Within r2SCAN+rVV10, AgGa2Se4 [#111] is found to have an interband ε2 (3 eV) of 1.5 and an interband ε2 (5 eV) of 8.1. AgCu2F5 [Cmcm] was studied in r²SCAN, where its volume equals 12.8 Å³ per atom.